DFT results

AgTaZr2 (space group Pmmm) by r2SCAN → density of electronic states at ε_F 0.80 per eV per atom
Nb2TiSe2S4 (space group R3m) by r²SCAN+rVV10 → average Bader volume of Ti 9.6 Å³, average Bader volume of Nb 12.8 Å³, average Bader volume of Se 27.2 Å³, average Bader volume of S 24.0 Å³